ZrO2:Al (Pca2₁, 6.25% cation-site substitution, 1.56% of O sites vacant for charge balance) (cell and ions relaxed to zero stress, single Zr30Al2O63 SQS cell) was studied in DFT (PBEsol) (remark: not checked against measurements), where its Hill-averaged bulk modulus equals 189 GPa and its Hill shear modulus, G_H equals 78 GPa.

polar orthorhombic HfO2 (space group Pca2_1) with 6.25% of the cations replaced by Sc and 6.25% by Ta (cell and ions relaxed to zero stress, single Hf28Sc2Ta2O64 SQS cell) was studied in DFT (PBEsol) (remark: not checked against measurements), where its Hill-averaged bulk modulus equals 216 GPa and its Hill shear modulus, G_H equals 112 GPa.

Within r2SCAN+rVV10, monoclinic (P21/c) ZrO2 with N on 3.12% of the anion sites and H on 3.12% of the anion sites (unstrained Zr32O60N2H2 supercell) (remark: not checked against measurements) is found to have a Hill-averaged bulk modulus of 194 GPa and a Hill shear modulus, G_H of 93 GPa.

P21/c-phase Hf0.25Zr0.75O2 with an uncompensated oxygen-vacancy concentration of 4.69% of oxygen sites (cell and ions relaxed to zero stress, single Zr24Hf8O61 SQS cell) was studied in r2SCAN+rVV10 (remark: not checked against measurements), where its Hill-averaged bulk modulus equals 157 GPa and its Hill shear modulus, G_H equals 91 GPa.